DFT results

compound, symmetry, functional, conduction-band effective mass [m0]
MnSiF6·6H2O, P-3, r²SCAN+U+rVV10, 0.57
HfHSBr, R3m, r²SCAN+rVV10, 0.93
CaBiF5, P21/c, DFT-r2SCAN, 0.92
Sr3Al2NpO9, P-3m1, DFT-r2SCAN, 25.00
C20H26Cl4F2N8P4, P-1, r²SCAN+rVV10, 9.50
Cs2AgAlSb2, Ibam, r²SCAN+rVV10, 0.25
Fr4AuCl3, Cmmm, r²SCAN+rVV10, 0.60
NiSeS, P213, DFT-r2SCAN, 2.20
MnHfTiO6, P42nm, r²SCAN+U, 1.60
Zn2SnSiN4, Pmn21, DFT-r2SCAN, 0.23
K3Sc2SbTe6, C2/m, r²SCAN+rVV10, 2.70
tetragonal rubidium hexabromotellurate(IV), I4/m, r²SCAN+rVV10, 0.48
CaLaAgTeSe2, Cmcm, r²SCAN+rVV10, 0.91
K3Ac3US8, R-3m, r²SCAN+rVV10, 31.00
Cr8O21, P-1, r²SCAN+U, 22.00
C14H8N2O8, P-1, r²SCAN+rVV10, 4.80